First-principles data

r2SCAN+rVV10 run on clean NiSi(010) surface (indexed in Pnma with b as the shortest axis), surface Ni atom (bonded to 5 Si, and to Ga of the adsorbate; 0.1 Å below the adsorbate-free surface's top heavy atom) beside intact adsorbed GaEt3, coverage 0.89 per nm² (remark: the thin slab distorts; the surface is metastable, as it has a lower form; partly dissociated, with a bond stretched by over 18%; at best metastable, as a reacted form is lower) finished: shortest bond length Ni-Si = 2.26 Å, longest bond length Ni-Si = 2.61 Å, bond length Ni-Ga (to the adsorbate) = 2.56 Å
LDA on r2SCAN+rVV10 geometries run on the 180° domain wall on (10-10) in wurtzite Zn0.917Mg0.083O, the zigzag inversion boundary IDB*, one random arrangement of 216 sites (remark: not checked against measurements) finished: wall energy = 187 mJ/m², mean barrier for the wall to move one step, held flat = 257 mJ/m²